Simulation summary

## CsNiBr<sub>3</sub> (P6<sub>3</sub>/mmc)
r2SCAN+U+rVV10 results
largest atomic moment: 1.63 μB
magnetisation: 0.00 T
lead of parallel spins over the best other order: -6 meV per magnetic atom